Calculated properties

crystal  case  method  remark  ΔE_overall per atom removed [eV]
(-111) face of β-ZrF4  reaction Zr* + 4 F* + 3 Sn(acac)2(g) → Zr vacancy + ZrF(acac)3(g) + 3 SnF(acac)(g) at a top Zr atom (originally bonded to 6 F), 1.80 nm² cell  rev-vdW-DF2//r2SCAN+rVV10  r2SCAN+rVV10 missed its lab check on which materials etch  1.33
HfF4(100) with an extra HfF4 formula unit  reaction Hf* + 4 F* + SiCl4(g) → HfF3Cl(g) + SiFCl3(g) at the added Hf atom (originally bonded to 6 F), 1.52 nm² cell  r2SCAN+rVV10  this method missed its lab check on which materials etch  1.75
NiCl2(10-14) facet  reaction Ni* + 2 Cl* + 2 iPrOH(g) → Ni vacancy + Ni(OiPr)2(g) + 2 HCl(g) at a top Ni atom (originally bonded to 5 Cl), 1.44 nm² cell  r2SCAN+rVV10  this method missed its lab check on which materials etch  4.75
(100) face of β-ZrF4  reaction Zr* + 4 F* + 4 HBr(g) → Zr vacancy + ZrBr4(g) + 4 HF(g) at a top Zr atom (originally bonded to 6 F), 1.54 nm² cell  HSE06-D3(BJ)//r2SCAN+rVV10  r2SCAN+rVV10 missed its lab check on which materials etch  3.50
amorphous HfO2 with an unpassivated surface  reaction Hf* + 4 Htfac(g) → Hf vacancy holding 4 H + Hf(tfac)4(g) (tfac = trifluoroacetylacetonate) at a top Hf atom (originally bonded to 5 O), 1.19 nm² cell  RPBE//r2SCAN+rVV10  r2SCAN+rVV10 missed its lab check on which materials etch; one patch of a glass that a learned potential made  -2.16
amorphous Al2O3 with 7.2 F/nm²  reaction Al* + 3 F* + SiBr4(g) → Al vacancy + AlF2Br(g) + SiFBr3(g) at a top Al atom (originally bonded to 2 O and 2 F), 1.11 nm² cell  r2SCAN+rVV10  this method missed its lab check on which materials etch; one patch of a glass that a learned potential made; the surface is metastable, as it has a lower form  2.99
α-AlF3(01-12) with one added AlF3 unit  reaction Al* + 3 F* + 2 H(Me2amd)(g) → AlF(Me2amd)2(g) + 2 HF(g) (Me2amd = N,N'-dimethylacetamidinate) at the added Al atom (originally bonded to 5 F), 1.92 nm² cell  RPBE//r2SCAN+rVV10  r2SCAN+rVV10 missed its lab check on which materials etch  2.35
(100) face of ZnCl2 in the δ phase  reaction Zn* + 2 Cl* + 2 HNMe2(g) → Zn vacancy + Zn(NMe2)2(g) + 2 HCl(g) at a top Zn atom (originally bonded to 4 Cl), 1.82 nm² cell  RPBE//r2SCAN+rVV10  r2SCAN+rVV10 missed its lab check on which materials etch  3.75